Calculated properties

tetragonal Pt-Pd-Sn compound PtPdSn4 in P4/mmm, tetragonal, Cu dopant on a Pt site, site fraction 1/4 by HSE06 -> substitution energy 1.70 eV
tetragonal Ti-Mn-Rh compound Ti5MnRh4 in P4/mmm, tetragonal by MACE-MPA-0 (machine-learned potential) -> formation energy -0.70 eV per atom
rhombohedral La8Ge3Se5 in R-3m, rhombohedral, S dopant on a Se site (site 1 of 3), site fraction 1/10 by r²SCAN -> near-Fermi-level density of states (DOS, window half-width ≈ 0.4 eV) 0.286 states/eV per atom
Al2ZrO5 in Cmcm by MACE-MPA-0 (machine-learned potential) -> volume 11.6 Å^3/atom
SnGe2C4Si in I-4 by GFN1-xTB (tight binding) -> SnGe6Si–SnC6Si mixing energy (I-4 endmembers as reference) 141.1 meV/atom
monoclinic cesium lead bromide (Cs2PbBr4) in C2/m, monoclinic, (100)-oriented surface, 12.5-Å-thick slab by PBEsol -> electron affinity χ 2.39 eV
monoclinic indium gold antimonide (InAu2Sb) in Pm, monoclinic, neutral vacant Au site (next to 2 Au, 4 In and 2 Sb), 32-atom supercell by r²SCAN -> near-Fermi-level density of states (DOS, window half-width ≈ 0.4 eV) 0.381 states/eV per atom
indium gallium nitride (InGaN2), (100)-cut slab, thickness ≈ 8 Å, indexed as {11-20} in the underlying hexagonal cell, Al substituted for the outermost In by r²SCAN -> VBM depth below vacuum 5.67 eV
(100)-oriented tetragonal Mg-Ag-Al compound Mg6AgAl surface in I4/mmm, tetragonal, 6.7-Å-thick slab by HSE06 (remark: doubtful: it includes the strain energy of another functional's geometry) -> surface energy 0.79 J/m^2
(101)-oriented tetragonal La-Rh-Pd compound La2Rh2Pd surface in P4/mbm, tetragonal, 12.0-Å-thick slab by rev-vdW-DF2 -> near-Fermi-level density of states (DOS, window half-width ≈ 0.2 eV) 0.424 states/eV per atom
tetragonal Pt-In-Sn compound Pt12InSn3 in P4/mmm, tetragonal, Pd dopant on a Pt site (site 1 of 5), site fraction 1/24 by PET-OMat-S (machine-learned potential) -> substitution energy -0.15 eV
(010)-oriented monoclinic Ti-Ni-Al compound TiNiAl6 surface in C2/m, monoclinic, 7.8-Å-thick slab by PBEsol -> surface energy 1.47 J/m^2
tetragonal beryllium zinc sulfide (BeZnS2) in I-42d, tetragonal, (110)-oriented surface, 3.6-Å-thick slab by PBEsol -> surface energy 0.50 J/m^2
(11-20)-oriented trigonal HfSc3C2S2 surface in P3m1, trigonal, 5.1-Å-thick slab by PBEsol -> surface energy 2.19 J/m^2
(110)-oriented tetragonal Sc-Ni-Al compound ScNi5Al4 surface in P4/mmm, tetragonal, 8.2-Å-thick slab by r²SCAN -> near-Fermi-level density of states (DOS, window half-width ≈ 0.2 eV) 0.510 states/eV per atom
tetragonal Ca-Zn-Ga-Al compound CaZn2GaAl in I-4m2, tetragonal, Mg dopant on a Zn site, site fraction 1/10 by r²SCAN -> lattice parameter a 4.104 Å, lattice constant c 11.39 Å, ⟨d⟩ from the doped site to its 5 NNs 2.689 Å, relative change in mean atomic volume 2.219 %